intermediate species in the vapor-phase ligand exchange of NiCl2 with AlI3 producing NiClI and AlClI2, 2S + 1 = 3, old and new bonds coexisting / PW6B95-D3(BJ)//ωB97X-D3(BJ) (ωB97X-V for some structures) (remark: not checked against measurements) / enthalpy at 298 K relative to the separated reactants -180.2 kJ/mol
encounter complex of GaF3 and SiHCl preceding the gas-phase insertion that yields Ga(SiHClF)F2, multiplicity = 1 / PBE0-D3(BJ)//ωB97X-D3(BJ) (remark: not checked against measurements) / enthalpy at 298 K relative to the separated reactants -144.9 kJ/mol